DFT results

| Compound | Symmetry | Functional | Result |
|---|---|---|---|
| MnSr3Si2O8 | P-3m1 | r2SCAN+U | electrons per atom (filled shells, Mn 3d) 5.2; band centre from the valence band top (filled shells, Mn 3d) -2.07 eV; electrons per atom (filled shells, Si 3p) 0.9; band centre from the valence band top (filled shells, Si 3p) -4.76 eV; electrons per atom (filled shells, O 2p) 5.3; band centre from the valence band top (filled shells, O 2p) -3.32 eV |
| Ni5AlTe2 | I4/mmm | r2SCAN+rVV10 | electrons per atom (filled shells, Ni 3d) 8.9; band centre from the Fermi level (filled shells, Ni 3d) -2.08 eV; electrons per atom (filled shells, Al 3p) 2.5; band centre from the Fermi level (filled shells, Al 3p) -4.20 eV; electrons per atom (filled shells, Te 5s) 1.9; band centre from the Fermi level (filled shells, Te 5s) -11.93 eV |
| IrSrGe | P4/nmm | r2SCAN+rVV10 | electrons per atom (filled shells, Ir 5d) 8.2; band centre from the Fermi level (filled shells, Ir 5d) -3.04 eV; electrons per atom (filled shells, Ge 4s) 1.6; band centre from the Fermi level (filled shells, Ge 4s) -8.98 eV; electrons per atom (filled shells, Ge 4p) 3.2; band centre from the Fermi level (filled shells, Ge 4p) -3.42 eV |
| Cu2Zr4C | Fd-3m | DFT (r2SCAN) | electrons per atom (filled shells, Zr 4d) 3.1; band centre from the Fermi level (filled shells, Zr 4d) -1.88 eV; electrons per atom (filled shells, Cu 3d) 9.6; band centre from the Fermi level (filled shells, Cu 3d) -3.35 eV; electrons per atom (filled shells, C 2p) 3.3; band centre from the Fermi level (filled shells, C 2p) -2.91 eV |
| Rb5IBr4 | Immm | r2SCAN+rVV10 | electrons per atom (filled shells, Rb 4p) 6.0; band centre from the valence band top (filled shells, Rb 4p) -9.17 eV; electrons per atom (filled shells, I 5p) 5.7; band centre from the valence band top (filled shells, I 5p) -0.36 eV; electrons per atom (filled shells, Br 4p) 5.8; band centre from the valence band top (filled shells, Br 4p) -0.80 eV |
| GdRhIn | P-62m | DFT (r2SCAN) | electrons per atom (filled shells, Gd 5d) 2.0; band centre from the Fermi level (filled shells, Gd 5d) -2.35 eV; electrons per atom (filled shells, Gd 4f) 7.1; band centre from the Fermi level (filled shells, Gd 4f) -5.19 eV; electrons per atom (filled shells, Rh 4d) 8.5; band centre from the Fermi level (filled shells, Rh 4d) -2.20 eV |
| C15H14ClN5O4 | C2/c | r2SCAN+rVV10 | electrons per atom (filled shells, C 2p) 2.7; band centre from the valence band top (filled shells, C 2p) -5.44 eV; electrons per atom (filled shells, H 1s) 0.6; band centre from the valence band top (filled shells, H 1s) -6.64 eV; electrons per atom (filled shells, O 2p) 4.7; band centre from the valence band top (filled shells, O 2p) -4.21 eV |
| Bi2ZnTiO6 (bismuth zinc titanate) | P4mm | r2SCAN+rVV10 | electrons per atom (filled shells, Ti 3d) 2.0; band centre from the valence band top (filled shells, Ti 3d) -4.67 eV; electrons per atom (filled shells, O 2p) 5.0; band centre from the valence band top (filled shells, O 2p) -3.71 eV |
| WFe4Ge | Imma | DFT (r2SCAN) | electrons per atom (filled shells, Ge 4p) 3.3; band centre from the Fermi level (filled shells, Ge 4p) -4.51 eV |
| Ag3Tb2CsTe5 | Cmcm | r2SCAN+rVV10 | electrons per atom (filled shells, Cs 5p) 6.0; band centre from the valence band top (filled shells, Cs 5p) -8.77 eV; electrons per atom (filled shells, Ag 4d) 9.9; band centre from the valence band top (filled shells, Ag 4d) -4.37 eV; electrons per atom (filled shells, Tb 5d) 2.0; electrons per atom (filled shells, Te 5s) 1.8 |
| HfZnIn2 | P4/mmm | DFT (r2SCAN) | electrons per atom (filled shells, In 5p) 2.4; band centre from the Fermi level (filled shells, In 5p) -3.95 eV |
| CeLi2Cs2O4 | C2/m | DFT (r2SCAN) | electrons per atom (filled shells, Cs 5p) 5.9; band centre from the valence band top (filled shells, Cs 5p) -7.87 eV; electrons per atom (filled shells, Ce 5d) 1.5; band centre from the valence band top (filled shells, Ce 5d) -1.91 eV; electrons per atom (filled shells, Ce 4f) 0.9; band centre from the valence band top (filled shells, Ce 4f) -0.68 eV |
| Ba4BiSbN | I4mm | r2SCAN+rVV10 | electrons per atom (filled shells, Ba 5p) 6.0; band centre from the Fermi level (filled shells, Ba 5p) -13.08 eV; electrons per atom (filled shells, Bi 6s) 1.8; band centre from the Fermi level (filled shells, Bi 6s) -9.23 eV; electrons per atom (filled shells, Bi 6p) 4.7; band centre from the Fermi level (filled shells, Bi 6p) -0.66 eV |
| Sm3Rh2 | R-3 | DFT (r2SCAN) | electrons per atom (filled shells, Sm 5d) 2.0; band centre from the Fermi level (filled shells, Sm 5d) -2.17 eV; electrons per atom (filled shells, Rh 4d) 8.4; band centre from the Fermi level (filled shells, Rh 4d) -2.46 eV |
| LuGeO3Cl | C2/m | DFT (r2SCAN) | electrons per atom (filled shells, Ge 4p) 0.9; band centre from the valence band top (filled shells, Ge 4p) -4.12 eV; electrons per atom (filled shells, O 2p) 5.0; band centre from the valence band top (filled shells, O 2p) -2.13 eV; electrons per atom (filled shells, Cl 3p) 5.4; band centre from the valence band top (filled shells, Cl 3p) -1.96 eV |
| Ga4Ru5Ti | P4/mmm | DFT (r2SCAN) | electrons per atom (filled shells, Ti 3d) 2.7; band centre from the Fermi level (filled shells, Ti 3d) -2.34 eV; electrons per atom (filled shells, Ru 4d) 7.5; band centre from the Fermi level (filled shells, Ru 4d) -2.14 eV; electrons per atom (filled shells, Ga 4s) 1.0; band centre from the Fermi level (filled shells, Ga 4s) -7.41 eV |
| CsK3Na2Bi2 | P3m1 | r2SCAN+rVV10 | electrons per atom (filled shells, Cs 5p) 6.0; band centre from the valence band top (filled shells, Cs 5p) -9.56 eV; electrons per atom (filled shells, K 3p) 6.0; band centre from the valence band top (filled shells, K 3p) -14.96 eV; electrons per atom (filled shells, Bi 6s) 1.8; band centre from the valence band top (filled shells, Bi 6s) -9.13 eV |
| Al5GaRu6 | Immm | DFT (r2SCAN) | electrons per atom (filled shells, Ru 4d) 7.6; band centre from the Fermi level (filled shells, Ru 4d) -2.12 eV; electrons per atom (filled shells, Ga 4s) 0.9; band centre from the Fermi level (filled shells, Ga 4s) -7.50 eV; electrons per atom (filled shells, Ga 4p) 2.1; band centre from the Fermi level (filled shells, Ga 4p) -3.81 eV |
| C22H42N4NiO6 | P-1 | r2SCAN+rVV10 | electrons per atom (filled shells, C 2p) 2.8; band centre from the valence band top (filled shells, C 2p) -6.12 eV; electrons per atom (filled shells, O 2p) 4.8; band centre from the valence band top (filled shells, O 2p) -4.95 eV |
| In4Mg2Y3 | C2/m | DFT (r2SCAN) | electrons per atom (filled shells, Y 4d) 2.2; band centre from the Fermi level (filled shells, Y 4d) -1.65 eV; electrons per atom (filled shells, In 5s) 1.2; band centre from the Fermi level (filled shells, In 5s) -5.95 eV; electrons per atom (filled shells, In 5p) 2.6; band centre from the Fermi level (filled shells, In 5p) -2.27 eV |
| In5PtCo4 | P4/mmm | DFT (r2SCAN) | electrons per atom (filled shells, In 5p) 2.3; band centre from the Fermi level (filled shells, In 5p) -4.20 eV |
| Fe2ScBC | Cmcm | DFT (r2SCAN) | electrons per atom (filled shells, Sc 3d) 1.8; electrons per atom (filled shells, Fe 3d) 6.7; band centre from the Fermi level (filled shells, Fe 3d) -2.89 eV; electrons per atom (filled shells, B 2p) 2.7; band centre from the Fermi level (filled shells, B 2p) -3.68 eV; electrons per atom (filled shells, C 2p) 3.4 |
| AlRhZr4 | I422 | DFT (r2SCAN) | electrons per atom (filled shells, Zr 4d) 3.0; band centre from the Fermi level (filled shells, Zr 4d) -1.38 eV; electrons per atom (filled shells, Rh 4d) 8.3; band centre from the Fermi level (filled shells, Rh 4d) -2.99 eV; electrons per atom (filled shells, Al 3p) 2.4; band centre from the Fermi level (filled shells, Al 3p) -2.17 eV |
| Mo5Nb4Zr | P4/mmm | DFT (r2SCAN) | electrons per atom (filled shells, Zr 4d) 3.1; band centre from the Fermi level (filled shells, Zr 4d) -1.68 eV; electrons per atom (filled shells, Nb 4d) 4.2; band centre from the Fermi level (filled shells, Nb 4d) -2.06 eV; electrons per atom (filled shells, Mo 4d) 5.3; band centre from the Fermi level (filled shells, Mo 4d) -1.87 eV |